First-principles data

The band of the O-H stretch of OH bonded to two Al (the lower in wavenumber of 2 such; one mode per cell) at the reacting site before the step O-H* + SiH2Cl2 → O-SiH2Cl* + HCl on hydroxyl-covered (0001) face of alpha-Al2O3 with 15.3 bridged OH groups/nm² (1.4 nm² cell) was studied in PBEsol, where its mean length of the stretching bonds equals 0.973 Å. Within RPBE-D3//r²SCAN+rVV10, O3 adsorbate on bixbyite Y2O3(111) bearing 3.1 bridging F per nm² from fluorination (coverage 0.52 per nm², intact) (remark: not checked against measurements; the gap nearly closes, so it's sensitive to the cell and method) is found to have an adsorption energy (negative if bound) of -0.75 eV. Within PBEsol on r²SCAN+rVV10 geometries, perovskite CaTiO3 ((111) film at 0% biaxial strain, space group Pnma, pseudocubic axes a ≤ b ≤ c) (remark: this method missed its lab check; its symmetry isn't settled) is found to have an optical permittivity along a of 6.30, an optical permittivity along b of 6.29 and an optical permittivity along c of 6.29. solid-state AsCl3 (molecular crystal, space group P212121, 4 formula units per primitive cell) was studied in rev-vdW-DF2, where its density equals 2.723 g/cm³, its shortest lattice constant equals 4.079 Å, its middle lattice constant equals 9.484 Å, its longest lattice constant equals 11.432 Å and its lowest optical phonon wavenumber at Γ equals 28 cm-1.